compound & case & functional & remark & result \\
\hline
O interstitial defect in a low-density amorphous InGaZnO$_{4}$ network (5.24 g cm⁻³) & at a site where it rests at charge 0 as a peroxide ion, with O bonded to Ga at 1.93 Å, In at 2.14 Å, and O bonded to In at 2.24 Å, Zn at 2.31 Å, In at 2.31 Å & HISS & a learned potential made the glass; not checked against measurements, and a related check on crystals missed; a single hole may be bound too weakly; one site in one model & effective correlation energy U -0.48 eV \\
Si on C's site near the interface of SiO2 on 4H-SiC(11-20) & 3.7 Å into the 4H-SiC from interface 2, at a site bonded to 4 Si & TASK & one site in one model; includes a wider rearrangement of the stack; not converged with the cell's size; its depth differs with its charge; the same calculation in HSE06 missed its lab check & spacing of the (q/q−1) and (q+1/q) charge transition levels, U_eff = ε(q/q−1) − ε(q+1/q), at q = +3 0.04 eV; spacing of the (q/q−1) and (q+1/q) charge transition levels, U_eff = ε(q/q−1) − ε(q+1/q), at q = +2 1.17 eV; spacing of the (q/q−1) and (q+1/q) charge transition levels, U_eff = ε(q/q−1) − ε(q+1/q), at q = +1 -0.88 eV \\